{"compound": "C3H6N8O6", "space_group": "P-1", "method": "r²SCAN+rVV10", "remark": "doubtful", "harmonic average of the effective mass of holes over crystal directions [m₀]": 5.180}
{"compound": "GeBr2", "space_group": "P63mc", "method": "r²SCAN+rVV10", "calculated Eg^dir [eV]": 2.419}
{"compound": "Zn5Ag", "space_group": "F-43m", "method": "GGA-PBEsol", "lowest zone-centre optic mode frequency (negative when imaginary) [cm^-1]": -31.21}
{"compound": "α-WCl6", "system": "+4.5% shear strain between [1-100] and [11-20]", "method": "r²SCAN+D3(BJ)", "calculated Eg [eV]": 1.85}
{"compound": "InGaZn2", "space_group": "Pmma", "system": "on the lattice of Zn2GaAl", "method": "HSE", "calculated Eg [eV]": 0.00}
{"compound": "PtVNb2", "space_group": "P42/mmc", "system": "no spin", "method": "HSEsol", "calculated Eg [eV]": 0.00}
{"compound": "AlZnSr6", "space_group": "Fmmm", "method": "EV93", "calculated Eg [eV]": 0.00}
{"compound": "Cd2STe", "space_group": "P4/mmm", "method": "r²SCAN", "mean atomic volume [Å³ per atom]": 24.5}
{"compound": "Sn2GeSe6", "space_group": "P-3m1", "method": "rev-vdW-DF2", "remark": "without LO-TO splitting", "maximum zone-center phonon frequency (no LO-TO splitting) [cm^-1]": 257}
{"compound": "SnGe", "space_group": "C2/m", "system": "-1.2% biaxial strain in the (010) plane", "method": "revTPSS", "mean atomic volume [Å³ per atom]": 22.1}
{"compound": "GaAgNaBO4", "space_group": "I-4", "method": "SevenNet-l3i5 (machine-learned potential)", "formation energy [eV per atom]": -1.66}
{"compound": "Au3Co3Mn2", "space_group": "Pmmm", "system": "on the lattice of Mn2Pd3Au3", "method": "SOGGA11", "mean density of states in a window of roughly ±0.2 eV centred on EF [states/eV per atom]": 1.160, "spin polarization near the Fermi level [%]": -67.06, "highest spin moment of any atom [μB]": 3.727}
{"compound": "Al3Co4Nb", "space_group": "I4/mmm", "method": "PBEsol+DMFT", "largest screened d-shell local moment in the paramagnetic phase [μB]": 0.345, "maximum instantaneous local moment of a d shell [μB]": 1.701, "m*/m_band": 1.668}
{"compound": "SnSi7C2Ge6", "space_group": "R3m", "system": "-1.6% biaxial strain in the (0001) plane", "method": "PET-OMat-S (machine-learned potential)", "strain energy per atom [meV/atom]": 5.878, "mean in-plane stress (negative in compression) [GPa]": -3.043}
{"compound": "MgFe2MnN", "space_group": "P4/mmm", "method": "GGA-PBEsol", "mean density of states in a window of roughly ±0.2 eV centred on EF [states/eV per atom]": 0.808, "spin polarization near the Fermi level [%]": -26.89, "VRH shear modulus G [GPa]": 107.9, "Young's modulus (Voigt–Reuss–Hill average) [GPa]": 273.9, "stiffness matrix element C11 [GPa]": 337.1, "stiffness matrix element C12 [GPa]": 109.0}
{"compound": "NpRh2Ge2", "space_group": "I4/mmm", "system": "+1% biaxial strain in the (110) plane", "method": "CHGNet 0.3.0 (machine-learned potential)", "strain energy per atom [meV/atom]": 1.553, "mean in-plane stress (negative in compression) [GPa]": 1.367}